Compound; Symmetry; Case; Functional; Result
BaAgGa3; #119; with the lattice vectors of BaMgGa3; PBEsol; electronic DOS in a window of about ±0.2 eV centered on the Fermi energy 0.434 states/eV per atom
Ir2ZnGe; #123; -; HSE06; "electronic DOS in a window of about ±0.2 eV centered on the Fermi energy 0.217 states/eV per atom; polycrystalline shear modulus in the Voigt-Reuss-Hill approximation 51.55 GPa; Young's modulus E in the Hill approximation 144.2 GPa; elastic stiffness coefficient c11 334.0 GPa; elastic stiffness coefficient c12 203.4 GPa; elastic stiffness coefficient c13 193.7 GPa"
ZrSnS2Te2; #156; under uniaxial strain of -1.5% in the [11-20] direction; HSE06+D3(BJ); "electronic DOS in a window of about ±0.2 eV centered on the Fermi energy 0.107 states/eV per atom; E_strain 1.414 meV/atom; uniaxial tensile stress (negative in compression) -1.262 GPa"
Ta3Au; #123; -; PBEsol; "electronic DOS in a window of about ±0.2 eV centered on the Fermi energy 0.900 states/eV per atom; mean Fermi speed 3.809 10⁵ m/s; polycrystalline shear modulus in the Voigt-Reuss-Hill approximation 62.08 GPa; Young's modulus E in the Hill approximation 169.8 GPa; elastic stiffness coefficient c11 268.9 GPa; elastic stiffness coefficient c12 203.3 GPa"